Simulation summary

AlMn2Nb (space group Fm-3m, #225), same cell size and shape as VMn2Al by PW91 -> electronic density of states near the Fermi level (within about 0.2 eV) 0.739 states/eV per atom, average band velocity magnitude at E_F 2.536 10⁵ m/s, spin polarization near E_F -83.87 %, maximum local spin moment 1.074 Bohr magnetons
Bi2RuAlO6 (space group P4/mmm), at 8 GPa by GGA-PBE -> electronic density of states near the Fermi level (within about 0.2 eV) 0.328 states/eV per atom, spin polarization near E_F -15.02 %, maximum local spin moment 0.543 Bohr magnetons
MoN (space group P63/mmc, #194), +1.6% (10-10) biaxial strain by GGA-PBE -> electronic density of states near the Fermi level (within about 0.2 eV) 0.417 states/eV per atom, strain energy 11.58 meV/atom, average in-plane stress (σ_xx + σ_yy)/2 (tensile > 0) 11.17 GPa
NiSi (space group P63/mmc, #194), input structure: wurtzite (B4) by GGA-PBE -> electronic density of states near the Fermi level (within about 0.2 eV) 0.475 states/eV per atom